Ca13Al14 (C2/m), (10-1) surface, ending in 2 Ca over Ca
functional: r2SCAN
mean in-plane tensile surface stress: 0.3 N/m

(10-1)-oriented monoclinic Nb9O25W surface (#5), outermost layer O, subsurface Nb, O (out of NbO), a half layer of O, Nb (out of NbO), O, O and O
functional: r2SCAN+U
mean in-plane tensile surface stress: 2.1 N/m

Ge3O4 (P42/mbc), (100) surface, ending in Ge (out of GeO2) over 2 O (out of GeO2) and Ge
functional: r2SCAN
mean in-plane tensile surface stress: -0.2 N/m

(10-10)-oriented trigonal AsP2Sc3 surface (#164), outermost layer Sc (out of ScP), subsurface P (out of ScP) and ScAs
functional: r2SCAN
mean in-plane tensile surface stress: -0.2 N/m

Ta2Pt3S8 (Pbam), (010) surface, ending in S over Pt and S
functional: r2SCAN
mean in-plane tensile surface stress: 0.1 N/m

SrRuO3 (R-3c), (10-11) surface, ending in half a plane of SrO over O
functional: r2SCAN
mean in-plane tensile surface stress: 0.3 N/m

(101)-oriented orthorhombic AlAu2Ba surface (#62), outermost layer Ba, subsurface Au
functional: r2SCAN
mean in-plane tensile surface stress: 0.5 N/m

(100)-oriented cubic Cd3Te4Zn surface (#215), outermost layer a half layer of Cd, subsurface 2 Te
functional: r2SCAN+rVV10
mean in-plane tensile surface stress: 0.1 N/m

(001)-oriented tetragonal Ca4S5Y surface (#139), outermost layer CaS, subsurface CaS and YS
functional: r2SCAN
mean in-plane tensile surface stress: 1.1 N/m

Ba3IrO6 (C2/m), (001) surface, ending in half a plane of Ba over O
functional: r2SCAN
mean in-plane tensile surface stress: 1.6 N/m

Bi2W2O9 (Pbcn), (010) surface, ending in 2 O over 4 O
functional: r2SCAN
mean in-plane tensile surface stress: 0.3 N/m

(001)-oriented orthorhombic Ga2Sc surface (#74), outermost layer Sc, subsurface 2 Ga
functional: r2SCAN
mean in-plane tensile surface stress: 0.9 N/m

(010)-oriented monoclinic As4Si2Sr3 surface (#15), outermost layer Sr, subsurface SrAs2
functional: r2SCAN+rVV10
mean in-plane tensile surface stress: 0.6 N/m

(100)-oriented tetragonal CuSb2Ti5 surface (#140), outermost layer Ti, subsurface Sb
functional: r2SCAN
mean in-plane tensile surface stress: 1.1 N/m

(101)-oriented tetragonal B2Co2Er surface (#139), outermost layer B, subsurface Co
functional: r2SCAN
mean in-plane tensile surface stress: 1.2 N/m

BaSrSn (Pnma), (101) surface, ending in BaSn over Ba
functional: r2SCAN
mean in-plane tensile surface stress: 0.1 N/m

(10-11)-oriented rhombohedral GaInO2 surface (#166), outermost layer a half layer of In, subsurface O
functional: r2SCAN
mean in-plane tensile surface stress: 1.5 N/m

(031)-oriented triclinic MgNZr6 surface (#2), outermost layer 3 Zr, subsurface MgN
functional: r2SCAN
mean in-plane tensile surface stress: 1.6 N/m

(10-10)-oriented hexagonal Al3Ge2PtY3 surface (#189), outermost layer Y, subsurface Ge
functional: r2SCAN
mean in-plane tensile surface stress: 1.6 N/m

(100)-oriented Heusler Ru2SnTi surface (#225), outermost layer a half layer of Ru, subsurface TiSn
functional: r2SCAN
mean in-plane tensile surface stress: 2.0 N/m

(10-14)-oriented rhombohedral B6Si surface (#166), outermost layer B, subsurface 2 B
functional: r2SCAN
mean in-plane tensile surface stress: -3.9 N/m

(001)-oriented tetragonal B2Mo5Si surface (#140), outermost layer a half layer of Si, subsurface 2 Mo
functional: r2SCAN
mean in-plane tensile surface stress: 2.1 N/m

ZnAu2F8 (P21/c), (010) surface, ending in F over AuF2 (out of AuF3), F (out of AuF3) and Zn
functional: r2SCAN
mean in-plane tensile surface stress: 0.0 N/m

(010)-oriented triclinic Cl8O3P2Sn surface (#2), outermost layer Cl, subsurface Cl, Cl and Cl
functional: r2SCAN+rVV10
mean in-plane tensile surface stress: 0.0 N/m

Mg(OH)F (Pnma), (100) surface, ending in F over Mg
functional: r2SCAN
mean in-plane tensile surface stress: 0.5 N/m

chlorargyrite (AgCl), (100) facet, outermost layer AgCl, subsurface AgCl
functional: r2SCAN
mean in-plane tensile surface stress: 0.7 N/m

La2SnS5 (Pbam), (100) surface, ending in S over S and La
functional: r2SCAN
mean in-plane tensile surface stress: 0.6 N/m

(110)-oriented tetragonal La3N5Nb2Se2 surface (#139), outermost layer a half layer of N, subsurface La3Nb2NSe2
functional: r2SCAN
mean in-plane tensile surface stress: -0.4 N/m

(10-10)-oriented hexagonal NaS7SiY3 surface (#173), outermost layer a half layer of Na, subsurface S
functional: r2SCAN
mean in-plane tensile surface stress: 0.4 N/m

(100)-oriented orthorhombic CuGa4RhSc2 surface (#38), outermost layer a half layer of ScCu, subsurface Ga
functional: r2SCAN
mean in-plane tensile surface stress: 1.2 N/m

(100)-oriented orthorhombic AlI4Na surface (#62), outermost layer 2 I, subsurface Na
functional: r2SCAN+rVV10
mean in-plane tensile surface stress: 0.0 N/m

ZrPdSi (Pnma), (210) surface, ending in Si over Zr
functional: r2SCAN
mean in-plane tensile surface stress: 1.6 N/m